Relaxed structures from a DFT study of B on Si's site next to a vacancy of N in Si2N2O (Cmc21)

They can include metastable forms and reference structures, such as a clean host or a free molecule. Learned potentials proposed many of the starting structures, and made any amorphous part.

A periodic cell (BN63O32Si63, charge -2), relaxed in r2SCAN:
159
Lattice="-4.4423 -8.2515 -9.7119 4.4423 8.2515 -9.7119 13.327 2.7505 0" pbc="T T T"
N 1.951 -0.682 -17.76
N 6.408 2.102 -17.741
N 11.387 2.059 -17.744
O 13.331 3.893 -17.25
O 8.896 1.138 -17.234
Si 1.577 0.825 -17
Si 7.315 0.845 -16.996
Si 10.468 0.799 -16.998
Si 11.755 3.58 -16.995
N 2.494 -2.065 -15.338
N 1.947 0.683 -15.33
N 6.942 0.68 -15.322
N 10.843 0.671 -15.325
N 2.489 3.432 -15.324
N 6.383 3.434 -15.313
N 11.395 3.436 -15.32
O 0.009 -1.151 -14.824
O 8.891 -1.144 -14.823
O 4.442 1.597 -14.807
O 8.892 4.304 -14.809
Si 1.585 -0.828 -14.557
Si 7.321 -0.831 -14.566
Si 10.472 -0.848 -14.58
Si 2.868 1.923 -14.565
Si 6.017 1.925 -14.57
Si 11.766 1.92 -14.575
Si 7.323 4.67 -14.564
Si 10.451 4.674 -14.572
N 2.487 -3.411 -12.909
N 6.372 -3.438 -12.888
N 1.955 -0.676 -12.902
N 6.975 -0.695 -12.886
N 10.836 -0.692 -12.902
N 2.484 2.075 -12.901
N 6.404 2.054 -12.895
N 11.381 2.071 -12.908
N 6.969 4.795 -12.874
N 10.808 4.831 -12.896
N 15.274 7.576 -12.896
O 4.456 -1.571 -12.506
O 0.002 -4.353 -12.391
O 4.454 3.89 -12.418
O 13.3 3.911 -12.448
O 8.87 6.675 -12.378
O 8.912 1.149 -12.334
Si -1.563 -4.698 -12.161
Si 1.543 0.814 -12.159
Si 11.739 3.586 -12.152
Si 1.586 -4.636 -12.119
Si 2.888 -1.907 -12.065
Si 5.99 -1.917 -12.148
Si 7.333 0.816 -12.133
Si 10.493 0.819 -12.136
Si 2.878 3.579 -12.147
Si 6.024 3.565 -12.143
Si 7.296 6.326 -12.148
Si 10.44 6.34 -12.138
N -1.941 -4.83 -10.479
N 6.948 -4.81 -10.456
N 6.364 -2.076 -10.465
N 2.655 -2.031 -10.456
N 6.944 0.675 -10.464
N 10.935 0.678 -10.472
N 1.842 0.803 -10.489
N 6.381 3.424 -10.466
N 11.338 3.449 -10.489
N 2.546 3.48 -10.468
N 6.931 6.178 -10.469
N 10.813 6.2 -10.462
N 15.252 8.946 -10.458
N 11.393 8.953 -10.46
N 1.942 -4.784 -10.449
O 8.9 -1.116 -9.975
O 4.441 1.588 -10.05
O 4.438 7.096 -9.957
O 13.326 7.093 -9.969
O 0.015 -6.658 -9.936
O 0.082 -0.84 -9.932
O 8.874 4.36 -9.935
O 4.44 -4.018 -9.834
Si -1.56 -6.332 -9.715
Si 1.59 -6.284 -9.706
Si 5.981 -3.591 -9.692
Si 2.872 -3.466 -9.701
Si 7.312 -0.839 -9.713
Si 10.485 -0.821 -9.721
Si 2.876 1.936 -9.734
Si 5.996 1.909 -9.725
Si 11.809 1.972 -9.706
Si 7.298 4.671 -9.712
Si 10.449 4.686 -9.704
Si 6.012 7.425 -9.719
Si 11.755 7.439 -9.713
Si 14.902 7.423 -9.713
Si 16.192 10.181 -9.71
B 1.142 -0.015 -9.52
N 2.558 1.978 -8.059
N -1.946 -6.181 -8.043
N 6.403 -3.421 -8.027
N 2.463 -3.343 -8.008
N 6.952 -0.689 -8.037
N 10.824 -0.682 -8.04
N 6.359 2.058 -8.047
N 11.374 2.075 -8.04
N 6.922 4.814 -8.042
N 10.853 4.821 -8.036
N 15.263 7.532 -8.038
N 11.379 7.582 -8.038
Si 1.595 0.502 -7.584
O -0.002 -4.356 -7.514
O 4.432 -1.564 -7.52
O 8.874 1.161 -7.534
O 4.421 3.901 -7.535
O 8.888 6.637 -7.538
Si -1.57 -4.672 -7.283
Si 1.594 -4.615 -7.284
Si 5.985 -1.913 -7.283
Si 2.796 -1.756 -7.264
Si 7.301 0.827 -7.286
Si 10.451 0.836 -7.29
Si 2.852 3.491 -7.299
Si 5.988 3.573 -7.286
Si 11.778 3.574 -7.251
O 13.341 3.853 -7.349
Si 7.311 6.321 -7.289
Si 10.467 6.326 -7.282
N 1.937 0.637 -5.665
N 2.524 -2.08 -5.55
N 6.374 -2.063 -5.605
N 6.934 0.69 -5.609
N 10.813 0.68 -5.612
N 2.491 3.408 -5.622
N 6.376 3.435 -5.618
N 11.332 3.412 -5.592
N 10.831 6.18 -5.606
O -0.012 -1.184 -5.09
O 8.874 -1.156 -5.09
O 4.432 1.597 -5.103
O 8.867 4.358 -5.117
Si 1.575 -0.818 -4.874
Si 7.299 -0.821 -4.853
Si 10.449 -0.827 -4.856
Si 2.825 1.86 -4.911
Si 5.993 1.934 -4.848
Si 11.753 1.917 -4.848
Si 7.295 4.684 -4.849
Si 10.435 4.669 -4.847
N 1.906 -0.696 -3.17
N 6.93 -0.67 -3.178
N 2.496 2.05 -3.205
N 6.384 2.086 -3.177
N 11.386 2.068 -3.169
O 8.882 1.151 -2.685
O 13.32 3.922 -2.66
Si 1.567 0.824 -2.438
Si 7.305 0.847 -2.426
Si 10.453 0.831 -2.423
Si 11.751 3.585 -2.419
N 1.947 0.682 -0.758
